## BaMgNa2V2O8 in #147
r2SCAN+D3(BJ)-ATM results
remark: without LO-TO splitting
maximum zone-center phonon frequency (no LO-TO splitting): 917 cm⁻¹

## CdAlGaSe3Te in #1, -1.5% biaxial strain in the (100) plane
r2SCAN results
E_strain: 2.868 meV atom⁻¹
half-trace of the in-plane stress tensor (compression negative): -1.110 GPa

## RuAl3 in #59
PET-OMAD-S (machine-learned potential) results
atomic volume: 15.0 A^3/atom

## Ca2CuSi in #38, on the lattice of Ca2IrSi
rev-vdW-DF2 results
calculated VBM–CBM gap: 0.00 eV

## NaLiCuPS4 in I-4
r2SCAN results
atomic volume: 19.6 A^3/atom

## BaSrCdAs2 in #36, -3% biaxial strain in the (001) plane, other dimensions held
r2SCAN results
remark: without LO-TO splitting
maximum zone-center phonon frequency (no LO-TO splitting): 196 cm⁻¹

## Y3Zn2CdIn6 in #12, +2% uniaxial strain along [010], other dimensions held
r2SCAN+D3(BJ)-ATM results
DOS within ~0.4 eV of EF: 0.337 states/eV per atom
E_strain: 3.424 meV atom⁻¹
longitudinal stress in uniaxial tension (+) or compression (−): 2.378 GPa

## Rh2Cu in #139
r2SCAN results
D_calc: 11.36 g/cm^3
mean NN distance: 2.630 angstrom
a-axis lattice constant: 2.683 angstrom
lattice parameter c: 10.94 angstrom
average Rh-site bond length (12 nearest neighbors): 2.649 angstrom

## SrMg4Sc in #216, +2.4% uniaxial strain along [110], other dimensions held
LDA results
DOS within ~0.2 eV of EF: 0.946 states/eV per atom

## Zn2Ge in Fm-3m
MS0 results
atomic volume: 17.5 A^3/atom

## HfNb2N in #129
OFR2 results
atomic volume: 14.8 A^3/atom

## Pt2PdAl in #69
r2SCAN results
E_f: -0.71 eV per atom

## CsRbY2O4 in #187
HISS results
calculated VBM–CBM gap: 5.20 eV

## LiBiF6 in #149
PBEsol results
isotropic shear modulus μ (Hill approximation): 14.93 GPa
Hill Young's modulus EH: 36.89 GPa
single-crystal elastic constant C11: 40.19 GPa
single-crystal elastic constant C12: 12.03 GPa
single-crystal elastic constant C13: 12.88 GPa

## Ti2Mo in #123
r2SCAN results
DOS within ~0.2 eV of EF: 1.644 states/eV per atom
unscreened plasma energy averaged over polarisation directions: 5.032 eV
basal-plane Drude plasma energy ħω_p: 5.620 eV
intraband plasma frequency ωp (E ∥ c): 3.575 eV
direction-averaged resistivity scaling figure of merit (ρ0λ): 6.511 10⁻¹⁶ Ω m²
ab-plane ρ × λ: 5.155 10⁻¹⁶ Ω m²

## ScRhGa5 in P4/mmm
r2SCAN results
D_calc: 7.016 g/cm^3
mean NN distance: 2.611 angstrom
a-axis lattice constant: 4.207 angstrom
lattice parameter c: 6.639 angstrom
average Rh-site bond length (8 nearest neighbors): 2.507 angstrom

## Hf3Ni6Zn2Ga in #71
vdW-DF-cx results
remark: doubtful: it includes the strain energy of another functional's geometry
E_f: -0.50 eV per atom

## TiAs2S6 in #146, -0.75% biaxial strain in the (0001) plane
HSE06+D3 results
calculated VBM–CBM gap: 2.20 eV

## PbBrI in #166, at 1 GPa
HSE06+D3 results
calculated VBM–CBM gap: 2.82 eV

## Sc3Pb in #221
LDA results
DOS within ~0.2 eV of EF: 2.053 states/eV per atom
mean Fermi velocity ⟨vF⟩: 1.743 10⁵ m/s

## ordered GaP0.8As0.2 in #119
PET-OMAD-S+D3(BJ) (machine-learned potential) results
E_f: -0.35 eV per atom

## MnFeAl2 in #123, +2% biaxial strain in the (100) plane
r2SCAN results
DOS within ~0.2 eV of EF: 0.764 states/eV per atom
mean Fermi velocity ⟨vF⟩: 3.449 10⁵ m/s
spin polarization around the Fermi energy: -36.45 %
largest local magnetic moment (spin contribution): 3.209 Bohr magnetons
E_strain: 22.41 meV atom⁻¹
half-trace of the in-plane stress tensor (compression negative): -3.867 GPa

## SrCuZnGa in #160
PBEsol results
ρ(300 K): 26.2 μΩ cm

## CaInP in #156
MS2 results
calculated Eg^dir: 1.332 eV

## K2NaLiSSe in #25
WC results
isotropic shear modulus μ (Hill approximation): 13.99 GPa
Hill Young's modulus EH: 35.51 GPa
Hill-averaged Poisson ratio: 0.269
polycrystalline longitudinal elastic wave velocity vl: 4.264 km s⁻¹
speed of sound (shear waves, polycrystal): 2.397 km s⁻¹

## CoRh7 in #225
r2SCAN results
remark: not the ground state
E_f: 0.01 eV per atom

## CaPdH2 in #166
BEEF-vdW results
E_f: -0.47 eV per atom

## Ga4P2AsSb in #156
r2SCAN results
a-axis lattice constant: 3.999 angstrom
lattice parameter c: 13.23 angstrom
D_calc: 4.872 g/cm^3
mean NN distance: 2.415 angstrom
shortest P nearest-neighbour distance: 2.358 angstrom
longest P bond length in the first coordination shell: 2.424 angstrom

## Cu2MoBr6 in #148
HSEsol results
magnetic moment: 0.22 μB/atom

## LaNi2P2 in #139
WC results
E_f: -1.07 eV per atom

## orthorhombic LaYO3 in Pnma, -1.2% biaxial strain in the (001) plane
r2SCAN results
longest Y bond length in the first coordination shell: 2.270 angstrom
strain perpendicular to the (001) plane: 1.042 %

## AgCd2GaTe4 in #121
LDA results
E_f: -0.29 eV per atom